Computed values

hydrogenated amorphous silicon carbonitride (SiCN:H) with 39% H (modelled as Si36N22C28H54), reaction Si-N + H2S → Si-SH + H-N of one molecule with one Si-N bond, at one 1.77 Å bond picked for a low transition state, with the attacked Si bonded to 2 N and 2 C, and the leaving N to 1 H and 2 Si at angles of 116° and 118° to the bond; r2SCAN on r2SCAN+rVV10 geometries (remark: not checked against measurements; the glass is a bond-switching model); energy of the pre-reaction complex relative to the gas-phase molecule and the bare glass: -0.16 eV
porous OSG (SiCOH) with CH3/Si = 2/3 (Si₂₇C₁₈O₄₅H₅₄ cell), reaction Si-O + HBr → Si-Br + H-O of one molecule with one Si-O bond, a single typical 1.62 Å bond between the attacked Si (bound to 3 O, 1 C) and the leaving O (bound to 2 Si, bond angle 141°); r2SCAN+rVV10 (remark: not checked against measurements; the glass is a bond-switching model); energy of the pre-reaction complex relative to the gas-phase molecule and the bare glass: -0.34 eV
non-crystalline SiC hydrogenated to 42 at.% H (cell formula Si₄₀C₄₄H₆₀), reaction Si-H + HF → Si-F + H2 of one molecule with one Si-H bond, one site selected as typical, initial bond length 1.51 Å, attacked Si linked to 1 H and 3 C, leaving-group H to 1 Si; PBE0-D3(BJ) on r2SCAN+rVV10 geometries (remark: not checked against measurements; the glass is a bond-switching model); energy of the pre-reaction complex relative to the gas-phase molecule and the bare glass: -0.28 eV
amorphous SiOC (9 at.% C, no H, modeled as Si₄₂C₁₀O₆₄), reaction Si-O + H2O → Si-OH + H-O of one molecule with one Si-O bond, one scissile bond of 1.67 Å selected for a low-lying transition state, with 4 O around the target Si and 2 Si around the leaving O, whose other bond is at 133° to it; rev-vdW-DF2 on r2SCAN+rVV10 geometries (remark: not checked against measurements; the glass is a bond-switching model; other bonds change too); energy of the pre-reaction complex relative to the gas-phase molecule and the bare glass: -0.77 eV
amorphous Si2N2O, reaction Si-O + NH3 → Si-NH2 + H-O of one molecule with one Si-O bond, at one 1.63 Å bond picked for a low transition state, with the attacked Si bonded to 3 O and 1 N, and the leaving O to 2 Si at an angle of 120° to the bond; r2SCAN on r2SCAN+rVV10 geometries (remark: not checked against measurements; a learned potential made the glass); energy of the pre-reaction complex relative to the gas-phase molecule and the bare glass: -0.71 eV
borophosphosilicate glass with three B and two P to 14 Si (modelled as Si28B6P4O75), reaction Si-O + H2 → Si-H + H-O of one molecule with one Si-O bond, at one 1.61 Å bond picked for a low transition state, with the attacked Si bonded to 4 O, and the leaving O to 2 Si at an angle of 149° to the bond; PBE0-D3(BJ) on r2SCAN+rVV10 geometries (remark: not checked against measurements; the glass is a bond-switching model); energy of the pre-reaction complex relative to the gas-phase molecule and the bare glass: 0.11 eV
GeO₂ in the amorphous state, reaction Ge-O + H2 → Ge-H + H-O of one molecule with one Ge-O bond, one representative site, d(Ge–O) = 1.74 Å, ∠Ge–O–Ge = 126°, attacked Ge bound to 4 O, leaving O to 2 Ge; rev-vdW-DF2 on r2SCAN+rVV10 geometries (remark: not checked against measurements; a learned potential made the glass); energy of the pre-reaction complex relative to the gas-phase molecule and the bare glass: -0.06 eV
OSG (SiCOH) with a Si-CH₂-Si to Si-O-Si ratio of 1:3 (Si₃₂C₁₆O₄₈H₃₂ cell), reaction Si-O + NH3 → Si-NH2 + H-O of one molecule with one Si-O bond, a single typical 1.64 Å bond between the attacked Si (bound to 2 O, 2 C) and the leaving O (bound to 2 Si, bond angle 131°); r2SCAN+rVV10 (remark: not checked against measurements; the glass is a bond-switching model); energy of the pre-reaction complex relative to the gas-phase molecule and the bare glass: -0.27 eV
normal-density SiO₂ continuous random network generated by bond switching, reaction Si-O + HF → Si-F + H-O of one molecule with one Si-O bond, one scissile bond of 1.62 Å selected for a low-lying transition state, with 4 O around the target Si and 2 Si around the leaving O, whose other bond is at 122° to it; PBE0-D3(BJ) on r2SCAN+rVV10 geometries (remark: not checked against measurements; the glass is a bond-switching model); energy of the pre-reaction complex relative to the gas-phase molecule and the bare glass: -0.38 eV
SiOCN glass (H atomic fraction 11%, model stoichiometry Si₄₀O₄₀N₁₈C₁₀H₁₄), reaction Si-C + H2O → Si-OH + H-C of one molecule with one Si-C bond, at a single typical bond 1.86 Å long, where the attacked Si has 2 Si–O, 1 Si–N and 1 Si–C bonds and the leaving C has 2 C–H and 2 C–Si bonds, the reacting one at 109°, 110° and 112° to the others; rev-vdW-DF2 on r2SCAN+rVV10 geometries (remark: not checked against measurements; the glass is a bond-switching model); energy of the pre-reaction complex relative to the gas-phase molecule and the bare glass: -0.73 eV
a-SiN:H ([H] = 20 at.%, cell composition Si₄₄N₆₂H₂₆), reaction Si-H + CH3OH → Si-OCH3 + H2 of one molecule with one Si-H bond, attack at Si bearing 1 H and 3 N, leaving H attached to 1 Si, at one 1.48 Å bond selected for a low-energy TS; rev-vdW-DF2 on r2SCAN+rVV10 geometries (remark: not checked against measurements; the glass is a bond-switching model); energy of the pre-reaction complex relative to the gas-phase molecule and the bare glass: -0.85 eV